Computed values

We ran r2SCAN meta-GGA on Ti2NbCN2 (I4mm) and found that its enthalpy of formation is -1.44 eV/atom.
We ran r2SCAN meta-GGA on ordered Zr0.25Ti0.75Te2 (R-3m) (remark: doubtful: it includes the strain energy of another functional's geometry) and found that its enthalpy of formation is -0.87 eV/atom.
We ran vdW-DF2 on Ni4Au2Sn7 (C2/m) (remark: doubtful: it includes the strain energy of another functional's geometry) and found that its enthalpy of formation is 0.18 eV/atom.
We ran PET-OMAD-S+D3(BJ) (machine-learned potential) on In3Ga3SeTe5 (Cm) and found that its enthalpy of formation is -0.27 eV/atom.
When Sc2SbS (Pnma) is calculated with SCAN+rVV10 (remark: doubtful: it includes the strain energy of another functional's geometry), the enthalpy of formation is -1.62 eV/atom.
We ran DFT (PBEsol) on IrRh4Al5 (P4/mmm) and found that its enthalpy of formation is -1.06 eV/atom.
We ran MS2 on Al2SnTe (I-42d) (remark: doubtful: it includes the strain energy of another functional's geometry) and found that its enthalpy of formation is -0.15 eV/atom.
We ran MACE-MPA-0 (machine-learned potential) on Ta2RuAl3 (P6_3/mmc) and found that its enthalpy of formation is -0.45 eV/atom.